Calculations on Ti₄IrNi₃ (space group No. 166) ((0001) in-plane biaxial strain of -1.6%) with r2SCAN+rVV10 yield an average volume per atom of 13 Å^3/atom.
Calculations on Fe2Co7 (space group P-31m) with MACE-MPA-0 (machine-learned potential) yield a Voigt–Reuss–Hill shear modulus of 56.18 GPa, an E_Hill of 150.1 GPa, an elastic constant C11 of 277.1 GPa, an elastic constant C12 of 106.6 GPa, an elastic constant C13 of 74.14 GPa and an elastic constant C33 of 310.4 GPa.